Calculated properties

omega-zirconium, neutral C interstitial (Cᵢ), 36-atom cell by PBE -> density of electronic states g(E) within roughly 0.4 eV on either side of the Fermi level 1.029 states/eV per atom
orthorhombic NiPt₂Co (110) in Pmmm, #47, 4.3 Å film by PBEsol -> WF 5.4 eV